{"formula": "intermetallic Hf2Nb2NiPd", "sg": "P4mm, tetragonal", "xc": "HISS", "remark": "doubtful: it includes the strain energy of another functional's geometry", "energy of mixing from HfNbPd and HfNbNi in the P4/nmm structure [meV/atom]": 9.621}